Calculated properties

- PbBi₂Se₄ in R3̄m, two-dimensional crystal, 1 layer: rev-vdW-DF2 calculated lowest direct bandgap 1.166 eV; vs measured: bulk PbBi2Se4 (R-3m): band gap 0.32 eV
- ordered Ge₀.₂₅Si₀.₇₅ in Imm2, (010) surface plane, 19.2 Å film, hydrogen-capped: rev-vdW-DF2 calculated lowest direct bandgap 0.798 eV
- wurtzite SiC: HSE06 calculated lowest direct bandgap 5.088 eV; vs measured: SiC (cubic, F-43m): smallest direct gap 6.0 eV (300 K)
- GeBi₂Te₄ in R3̄m, two-dimensional crystal, 2 layers: HSEsol calculated lowest direct bandgap 0.946 eV; vs measured: bulk GeBi2Te4 (R-3m): band gap 0.23 eV